First-principles data

| compound | system | functional | remark | activation energy for migration of the Ta–vacancy pair on Ru sites along [2-1-10] [eV] | activation energy for migration of the Ta–vacancy pair on Ru sites along [01-10] [eV] |
|---|---|---|---|---|---|
| Ta diffusion along the coincidence interface of Ru(0001) with Ta-terminated WC-type TaN(0001) | 16:13 heterointerface supercell, azimuthal angle 13.9°, misfit strain of 2.2% and 2.2% accommodated in TaN | GGA-PBEsol | the same calculation in r2SCAN missed its lab check; an idealized interface; metastable, as the host can rebuild around the defect | 2.64 | 2.64 |